First-principles data

When the reactant complex of the gas-phase ligand exchange Cu(hfac)(cod) + AlH3 → CuH(cod) + AlH2(hfac) (singlet; cod: 1,5-cyclooctadiene, hfac: hexafluoroacetylacetonate) is calculated with PBE0-D3(BJ)//ωB97X-D3(BJ) (remark: not checked against measurements), the relative enthalpy at 298 K (vs. separated reactants) is -67.8 kJ mol⁻¹. When Cr on Mo's site in Mo2C (space group Pbcn) is calculated with PBEsol on r2SCAN geometries (remark: not checked against measurements), the dissolution energy of Cr with elemental bulk Cr and Mo as reference states is 0.37 eV. When an ordered monolayer of the thiol C6HF5S (R-SH → RS* + ½ H2, R = pentafluorophenyl) on bare Ru(0001) substrate (grafting density 3.17 molecules/nm², 2 per simulation cell) is calculated with r2SCAN+rVV10 on rev-vdW-DF2 geometries (remark: not checked against measurements; a ring has leant over, and binds through its carbons), the average reaction energy per adsorbate (uncoated surface and gas as reference, negative = favourable) is -2.92 eV. When Li replacing Nb at the coherent twin interface with (112) twin plane in Nb (space group Im-3m, #229) (after in-plane rigid-body translation from the ideal configuration) is calculated with PBEsol on r2SCAN geometries (remark: not checked against measurements; the reference site may not be converged), the E_seg at the site nearest the fault plane, negative for binding is -0.136 eV. When solute Mg atoms in IrO2 (space group P42/mnm, #136) (element-rich limits at μi = μi(pure element) or where a vacancy formation energy reaches zero, other compounds neglected) is calculated with optB86b-vdW on r2SCAN geometries (remark: the same calculation in r2SCAN missed its lab check; this route is in doubt), the activation energy for Ir-vacancy-mediated diffusion at equilibrium under Ir-rich conditions, referenced to the most stable site is 7.90 eV and the equilibrium activation energy Q for diffusion via Ir vacancies in the O-rich limit, measured from its lowest-energy site is 5.06 eV. When an O atom (bonded to 2 In and 2 Ga; to 1 In and 2 Ga without the defect; 3.17 Å from the defect) at an O vacancy holding two H (charge +2; as one H on metal and a hydroxyl; the missing O was bonded to 2 In and 2 Ga; nearest metals Ga at 1.8 Å, Ga at 1.9 Å, In at 2.7 Å, In at 3.2 Å and Ga at 3.5 Å) in amorphous In-Ga mixed oxide with a molar In-to-Ga ratio of 2:1 is calculated with r2SCAN (remark: such values missed their lab check; a learned potential made the glass; includes a lasting rearrangement of the glass), the nuclear quadrupole coupling constant C_Q of ¹⁷O is 3.72 MHz and the electric field gradient asymmetry parameter is 0.25. We ran HSE06 on a Si dangling bond backed by two Si and one O, with the dangling-bond Si swapped for As, near the Al2O3 interface on Si(001) (0.6 Å from the bottom Al2O3/Si(001) interface (interface 2), on the Si side) (remark: one site in one model; this method missed its lab check) and found that its Fermi contact coupling of 75As at the atom carrying the most spin, charge state -1 is 1.3 MHz. We ran harmonic transition-state theory on RPBE//rev-vdW-DF2 on the reaction Al(Me-amd)* → Al* + Me-amd* on Al-terminated Ni2Al3(10-11) (Me-amd: N,N'-dimethylacetamidinate) and found that its lg(k_fwd/s⁻¹) at 200 °C is 7.2, its lg(k_fwd/s⁻¹) at 300 °C is 8.3, its lg(k_fwd/s⁻¹) at 400 °C is 9.0 and its log10(k_rev/s⁻¹) at 300 °C, per site at unit coverages is -2.3. We ran r2SCAN on an O atom (bonded to 1 In, 1 Ga and 1 Zn; 3.37 Å from the defect) at interstitial H (charge +1; as a hydroxyl; nearest metals Zn at 2.3 Å, Zn at 2.4 Å, Zn at 2.8 Å, Zn at 2.9 Å and In at 2.9 Å) in amorphous In-Ga-Zn-O (In:Ga:Zn = 1:3:6) (remark: not checked against measurements; a learned potential made the glass; without the cell's charged background, about 0.2 eV higher per unit of positive charge; with the core hole its sign may differ) and found that its O 1s binding energy shift in the initial-state approximation, relative to the O mean in the pristine film is -0.22 eV and its change in the atom's initial-state O 1s binding energy on introducing the defect is 0.05 eV. When InGaZnO4 (R3m) with Ge on 4% of the Ga sites (4.9×10²⁰ cm⁻³) (crystal with Ga and Zn in separate layers, periodic array of neutral dopants, at the undoped r2SCAN lattice, no spin-orbit coupling) is calculated with LAK on r2SCAN geometries (remark: not checked against measurements), the free electrons per dopant is 1. When the reaction Cl* + H* → HCl(g) (recombinative desorption) at the two atoms of one dimer (Ga-Cl and P-H) on otherwise clean GaP(001)-2×4 with mixed dimers (2.36 nm² cell) is calculated with HSE06-D3(BJ)//r2SCAN+rVV10 (remark: not checked against measurements), the energy of reaction including desorption of the gaseous product is 1.71 eV. We ran rev-vdW-DF2 on the sublimation 1/4 Li4(C4F9O)4(s) → LiC4F9O(g) (C4F9O has SMILES [O-]C(C(F)(F)F)(C(F)(F)F)C(F)(F)F) (molecular crystal, space group P21/c, 4 formula units per primitive cell) (remark: this method missed its lab check on differences between like compounds; the molecule's bonding changes as it leaves the crystal; this functional's sublimation energies depend on the pseudopotentials) and found that its sublimation energy at 0 K without ZPE is 187.0 kJ mol⁻¹ and its approximate solid-to-gas enthalpy change at 298 K (static energy change − 2RT) is 182.0 kJ mol⁻¹. When a F–F defect pair (F(O)–F(O)) in θ-Al2O3 (charge +1, spin 1/2, on the O site with 3 Al at a mean 1.83 Å and the O site with 3 Al at a mean 1.79 Å, about C1 symmetry, nucleus: Al with 3 O at 1.75 to 1.80 Å and 1 F at 1.98 Å, 2.71 Å from the atom with the most spin) is calculated with DD-PBE0 on HSE06 geometries (remark: this charge is never the stable one), the aluminum-27 nuclear quadrupole coupling eQV_zz/h is 17.8 MHz and the Voronoi spin population of the atom is 0.239 electrons. We ran LDA on r2SCAN+rVV10 geometries on a free-standing (100) film of 6 cation layers cut from polar orthorhombic (Pca21) HfO2 (polar axis c, with 2 × (O replaced by 2 F) on each face per 25 Å² cell) (remark: not checked against measurements; the bare film is only metastable) and found that its reaction energy relative to the bare film per O replaced by 2 F, consuming HF and releasing H2O (negative if favorable) is -2.410 eV. When a W–vacancy defect pair (W(In)–v(Ga)) in InGaZnO4 (space group P2/m, #10) (Ga and Zn arranged in rows, spin-1/2 defect of charge -1, on the In site surrounded by 6 O at 2.19 Å on average, symmetry close to C1) is calculated with PBEsol on HSE06 geometries (remark: sensitive to the k-mesh), the total spin population on the Ga atoms is 0.01 electrons, the total spin population on the In atoms is 0.06 electrons, the total spin population on the O atoms is 0.26 electrons, the total spin population on the W atoms is 0.66 electrons and the total spin population on the Zn atoms is 0.01 electrons. We ran RPBE on BAs (space group F-43m) (under a constant hydrostatic pressure of 8 GPa, in shear on (111) along [11-2], other stresses relaxed, stress and strain counted from the hydrostatic state) and found that its true shear stress at a shear strain of 21% is 15.9 GPa, its true shear stress at a shear strain of 24.5% is 16.9 GPa, its true shear stress at a shear strain of 28% is 17.5 GPa, its true shear stress at a shear strain of 31.5% is 17.9 GPa, its true shear stress at a shear strain of 35% is 18.3 GPa and its true shear stress at a shear strain of 38.5% is 18.5 GPa. When the etch step (*Ge)3GeBr + H2O(g) + H2O(g) → (*Ge)3Ge(OH) + HBr(g) + H2O(g) (H2O replacing Br, with a second H2O as the proton's relay) on Ge(111) with one Br on each top Ge atom (1.25 nm² supercell) is calculated with r2SCAN+rVV10 (remark: this method missed its lab check on barriers; a higher saddle may lie on the way), the reaction barrier with respect to the adsorbed reactant is 1.23 eV, the ETS − E_separated reactants is 0.69 eV and the barrier for the reverse step, starting from the adsorbed products is 0.86 eV. When the aqueous cleavage of the Si-N bond of SiH3-NHSiH3 (a cluster model of hydrogen-rich nitride or polysilazane) by F⁻ (3 further explicit waters, etchant at 1 mol/L, associative path) is calculated with ωB97M-V/C-PCM//B3LYP-D4 (remark: this method missed its lab check; rough, as its top isn't a saddle; ωB97M-V's Si-N barriers are far below those from measured etch rates), the common logarithm of the transition-state theory (TST) rate per bond per second in 1 molar etchant at 25 °C is -1.3. We ran ωB97M-V//r2SCAN+rVV10 on the reaction Mg(CH3)* + F* → Mg vacancy + MgF(CH3)(g) at a top Mg atom (originally bonded to 3 O and 3 F) on fluorinated MgO(111), with 13.1 F per nm² (1.22 nm² cell) (remark: not checked against measurements) and found that its desorption energy of the volatile etch product is 5.84 eV. When the reaction AlH3(N(CH3)3)* → AlH3* + N(CH3)3* on Al-terminated RuAl(100) precovered with 22.3 Ru per nm² (1.07 nm² cell) is calculated with optB88-vdW//rev-vdW-DF2 (remark: the same calculation in rev-vdW-DF2 missed its lab check on clean surfaces' barriers; a bond is so stretched that an adsorbate may be little more than its pieces; the program warned about an electronic state; a pose with a barely broken bond is lower; an adsorbed state may be short-lived; it may split as it lands; the layer has a lower arrangement that the search missed; the layer is metastable), the activation energy from the adsorbed reactant is 1.65 eV. When the ligand transfer F* + SiCl4 → Cl* + SiFCl3, which hands Cl to a top Ga atom (originally bonded to 3 F and 2 O) on fluorine-passivated β-Ga2O3(010) with 11.6 fluorine atoms per nm² (1.37 nm² supercell) is calculated with RPBE//r2SCAN+rVV10 (remark: not checked against measurements; the ligand ends on another atom; the surface is metastable, as it has a lower form), the ΔE from the most strongly bound state found to the isolated products is -0.39 eV. When the cleavage of adsorbed CH3CH(CH3)OH to adsorbed CH3C(CH3)OH plus adsorbed H on Mo(110) precovered to 1.1 PhMe per nm² (supercell area of 1.75 nm²) is calculated with optB88-vdW//rev-vdW-DF2 (remark: the same calculation in rev-vdW-DF2 missed its lab check on clean surfaces' barriers; the clean surface's cell may differ in width), the ΔETS relative to the clean surface (gas-phase reference for both) is 0.08 eV. We ran TASK on Zn on Al's site near the interface of amorphous Al2O3 on amorphous InGaZn4O7 (0.1 Å into the amorphous Al2O3 from interface 2, at a site bonded to 4 O) (remark: one site in one model; one charge is only metastable; the glass itself may hold the carrier; the same calculation in HSE06 missed its lab check) and found that its (0/-1) charge transition level above the VBM of amorphous InGaZn4O7 is -0.05 eV. When the aqueous oxidation of the Si-Sb bond of SiH2(OH)-SbH2 (a cluster model of antimony-doped silicon) by H2O2 with NH3 (3 further explicit waters, etchant at 1 mol/L, its parts already together, multistep oxidation) is calculated with r2SCAN-D4/SMD//B3LYP-D4 (remark: this method missed its lab check), the Gibbs energy of activation at 25 °C taken as the largest increase from the reactants or any preceding minimum is 42.1 kJ mol⁻¹ and the log10(k_Eyring/s⁻¹) per bond at 25 °C with 1 mol/L pre-associated etchant is 5.4.